- 2H-WSe₂, tungsten-site ruthenium, atoms exchanged with reservoirs of the pure elements: HSE06 (remark: a hybrid suits this metal reservoir poorly; not checked against measurements) defect formation enthalpy with the Fermi energy at midgap 1.80 eV, lowest-formation-energy charge state at midgap 0.00 e, formation energy at the VBM for charge state +1 1.33 eV, formation energy at the VBM for charge state 0 1.80 eV
- c-BAs, oxygen at an interstitial site, atoms exchanged with reservoirs of the pure elements: rev-vdW-DF2 with HSE06 band edges (remark: a lower state may be missing; not checked against measurements) defect formation enthalpy with the Fermi energy at midgap -0.27 eV, lowest-formation-energy charge state at midgap 0.00 e
- wurtzite AlN (space group P63mc), interstitial Ti, with the pure elements as reservoirs: rev-vdW-DF2 with HSE06 band edges (remark: a lower state may be missing; not checked against measurements) defect formation enthalpy with the Fermi energy at midgap 6.10 eV, lowest-formation-energy charge state at midgap 2 e
- C-type Sc₂O₃, scandium-site magnesium, substitutional on Wyckoff site 24d with 6 oxygen atoms around it at a mean 2.12 Å, each species in equilibrium with its pure element: HSE06 (remark: a hybrid suits this metal reservoir poorly; not checked against measurements) defect formation enthalpy with the Fermi energy at midgap 3.49 eV, lowest-formation-energy charge state at midgap -1 e, formation energy at the VBM for charge state +3 4.02 eV, formation energy at the VBM for charge state +1 4.24 eV, formation energy at the VBM for charge state -1 6.36 eV
- m-HfO₂, boron at an interstitial site, atoms exchanged with reservoirs of the pure elements: rev-vdW-DF2 with HSE06 band edges (remark: a lower state may be missing; not checked against measurements) defect formation enthalpy with the Fermi energy at midgap 0.80 eV, lowest-formation-energy charge state at midgap 3 e
- Si₂CN₄ (space group Aea2), carbon-site aluminum, atoms exchanged with reservoirs of the pure elements: r2SCAN with HSE06 band edges (remark: not converged with the cell's size; not checked against measurements) defect formation enthalpy with the Fermi energy at midgap 1.76 eV, lowest-formation-energy charge state at midgap -1 e
- 4H-SiC, carbon-site niobium, Wyckoff 2a site with 4 Si neighbours, mean distance 1.89 Å, chemical potentials set to the elemental phases: HSE06 (remark: a hybrid suits this metal reservoir poorly; not checked against measurements) defect formation enthalpy with the Fermi energy at midgap 7.90 eV, lowest-formation-energy charge state at midgap 1 e, formation energy at the VBM for charge state +3 4.75 eV, formation energy at the VBM for charge state +2 5.01 eV, formation energy at the VBM for charge state +1 6.33 eV, formation energy at the VBM for charge state 0 8.82 eV
- ferroelectric LiTaO₃, tantalum-site zirconium, atoms exchanged with reservoirs of the pure elements: rev-vdW-DF2 with HSE06 band edges (remark: not checked against measurements) defect formation enthalpy with the Fermi energy at midgap -0.11 eV, lowest-formation-energy charge state at midgap -1 e